DFT results

Crystal; System; Theory; Remark; Result
CO adsorbed on Si(100)-(2×1) with one OH and one H per dimer, all OH on the same side of the row; molecular adsorbate, areal density 0.85 nm⁻²; rev-vdW-DF2//r²SCAN+rVV10; "not checked against measurements; at best metastable, as a reacted form is lower in r2SCAN+rVV10"; adsorption energy (negative if bound) -0.21 eV
H₂(ads) on a-Al₂O₃, OH site density 7.2 /nm²; molecular adsorbate, areal density 0.90 nm⁻²; rev-vdW-DF2//r²SCAN+rVV10; "not checked against measurements; one small patch, and a learned potential made the glass; the surface is metastable, as it has a lower form"; adsorption energy (negative if bound) -0.10 eV
XeF2 adsorbed on bare anatase TiO2(101); coverage 0.86 per nm², intact; HSE06-D3//r²SCAN+rVV10; "not checked against measurements; at best metastable, as a reacted form is lower in r2SCAN+rVV10"; adsorption energy (negative if bound) -0.85 eV
HCOOH adsorbed on Ru(0001)-(2×2)-O with 0.25 ML O in hcp hollows; molecular adsorbate, areal density 0.99 nm⁻²; r²SCAN+rVV10; not checked against measurements; adsorption energy (negative if bound) -1.29 eV
trisilylamine adsorbed on fluorinated monoclinic HfO2(001), with 7.6 bridging F per nm²; molecular adsorbate, areal density 0.95 nm⁻²; RPBE-D3//r²SCAN+rVV10; "not checked against measurements; one of several forms of this termination; the surface is metastable, as it has a lower form; at best metastable, as a reacted form is lower in r2SCAN+rVV10"; adsorption energy (negative if bound) -0.77 eV
Al(C₂H₅)₃ adsorbed on the Sc-precovered (10.3 nm⁻²), Al/Sc-terminated (111) surface of Al₃Sc; in-plane cell area 1.16 nm²; rev-vdW-DF2; "this method missed its lab check on clean surfaces; the surface itself rearranges"; "adsorption energy (negative if bound) -2.92 eV; change in adsorption energy from the clean surface (positive if weaker) -1.49 eV"
NH₂(ads) on TiN(111) with NH termination, one NH on every next nitrogen lattice site; molecular adsorbate, areal density 1.08 nm⁻²; RPA@PBEsol//r²SCAN+rVV10; "not checked against measurements; an idealized termination; at best metastable, as a reacted form is lower in r2SCAN+rVV10; a bond of the surface opens"; adsorption energy (negative if bound) -1.40 eV
SiMe4 adsorbed on bare Co(0001); molecular adsorbate, areal density 1.19 nm⁻²; vdW-DF2; the same calculation in r2SCAN+rVV10 missed its lab check; adsorption energy (negative if bound) -0.36 eV
BCl₃ adsorbate on a clean RuAl(110) substrate; molecular adsorbate, areal density 1.00 nm⁻²; vdW-DF2; "the same calculation in r2SCAN+rVV10 missed its lab check; at best metastable, as a reacted form is lower in r2SCAN+rVV10"; adsorption energy (negative if bound) -0.37 eV
HF(ads) on a-InGaZnO₄, OH site density 6.9 /nm²; molecular adsorbate, areal density 0.86 nm⁻²; RPA@PBEsol//r²SCAN+rVV10; "not checked against measurements; one small patch, and a learned potential made the glass; the surface is metastable, as it has a lower form; at best metastable, as a reacted form is lower in r2SCAN+rVV10; a bond of the surface opens"; adsorption energy (negative if bound) -0.71 eV
HCHO adsorbed on Ru/Si-terminated CsCl-type RuSi(110); -; rev-vdW-DF2; this method missed its lab check; "adsorption energy (negative if bound) -0.96 eV; formation energy (against CH4(g), H2O(g) and H2(g)) 1.37 eV"
SiH2(NEt2)2 adsorbed on bare W(110); molecular adsorbate, areal density 0.67 nm⁻²; r²SCAN+rVV10; "this method missed its lab check; at best metastable, as a reacted form is lower in r2SCAN+rVV10"; adsorption energy (negative if bound) -4.03 eV
ZrCp(NMe2)3 adsorbed on bare NiSi(010), in the setting Pnma, whose b is the shortest axis; coverage 0.44 per nm², intact; vdW-DF2; "not checked against measurements; the thin slab distorts; the surface is metastable, as it has a lower form"; adsorption energy (negative if bound) -0.92 eV
HCHO adsorbed on amorphous SiO2 with 4.1 OH per nm²; coverage 0.69 per nm², intact; RPBE-D3//r²SCAN+rVV10; "the same calculation in r2SCAN+rVV10 missed its lab check; one small patch, and a learned potential made the glass; the surface is metastable, as it has a lower form; at best metastable, as a reacted form is lower in r2SCAN+rVV10"; adsorption energy (negative if bound) -0.67 eV
SiCl₄ adsorbed on AlN(101̄0) carrying a single NH₂ on every top-layer Al and a single H on every top-layer N; molecular adsorbate, areal density 1.08 nm⁻²; RPBE-D3//r²SCAN+rVV10; not checked against measurements; adsorption energy (negative if bound) -0.91 eV
acetic acid adsorbed on bare β-Si3N4(0001); molecular adsorbate, areal density 0.67 nm⁻²; RPBE-D3//r²SCAN+rVV10; "not checked against measurements; the surface is metastable, as it has a lower form; at best metastable, as a reacted form is lower in r2SCAN+rVV10"; adsorption energy (negative if bound) -2.21 eV
SnCl₄ on the 0.25 ML fcc-O (2×2) precovered Ir(111) surface; molecular adsorbate, areal density 0.98 nm⁻²; r²SCAN+rVV10; "not checked against measurements; at best metastable, as a reacted form is lower in r2SCAN+rVV10"; adsorption energy (negative if bound) -2.58 eV
MoO2Br2 adsorbed on Mo(110) precovered with 5.3 H per nm²; 1.12 nm² cell; r²SCAN+rVV10//rev-vdW-DF2; "the same calculation in rev-vdW-DF2 missed its lab check on clean surfaces; it may split as it lands"; "adsorption energy (negative if bound) -5.95 eV; change in adsorption energy from the clean surface (positive if weaker) 0.10 eV"
PH₃ adsorption complex on an isolated two-dimensional WS₂ single layer; molecular adsorbate, areal density 0.72 nm⁻²; RPBE-D3//r²SCAN+rVV10; not checked against measurements; adsorption energy (negative if bound) -0.21 eV
AlMe2(OiPr) adsorbed on bare Ta(110); molecular adsorbate, areal density 0.81 nm⁻²; r²SCAN+rVV10; "this method missed its lab check; counts from the monomer, though the vapour can be largely dimers; at best metastable, as a reacted form is lower in r2SCAN+rVV10"; adsorption energy (negative if bound) -2.99 eV
MgCp2 adsorbed on a free monolayer of MoS2; molecular adsorbate, areal density 0.72 nm⁻²; ωB97M-V//r²SCAN+rVV10; not checked against measurements; adsorption energy (negative if bound) -0.62 eV
Si-terminated hexagonal MoSi₂(101̄1) with adsorbed CH₃CH₂CH₂CH₃; -; rev-vdW-DF2; this method missed its lab check; "adsorption energy (negative if bound) -0.40 eV; formation energy (against CH4(g) and H2(g)) 1.55 eV"
CF₂ on GaN(0001) with 75% of top Ga sites capped by NH₂ and 25% by NH₃; molecular adsorbate, areal density 0.95 nm⁻²; rev-vdW-DF2//r²SCAN+rVV10; "not checked against measurements; the slab has an unscreened polarization field; at best metastable, as a reacted form is lower in r2SCAN+rVV10"; adsorption energy (negative if bound) -0.64 eV
CO adsorbed on bare MgO(100); coverage 0.71 per nm², intact; rev-vdW-DF2//r²SCAN+rVV10; -; adsorption energy (negative if bound) -0.25 eV